crystal & symmetry & case & theory & remark & result \\
\hline
ThTe3 & P21/m & sheet, 2 layers & DFT-HSE06 & - & theoretical min. direct gap 1.359 eV \\
Ba3GeO5 & I4/mcm & neutral Ba vacancy (10-fold site), 36-atom cell, from the pure elements & DFT-r2SCAN & doubtful: it includes the strain energy of another functional's geometry & formation energy 8.08 eV \\
InScO3 (11-20) surface & R3c & 8.2 Å film & DFT (LDA) & - & E_vac − E_CBM 4.93 eV \\
SnSiO4 & P21 & - & DFT-PBEsol & - & Debye temperature from elastic constants 334.7 K \\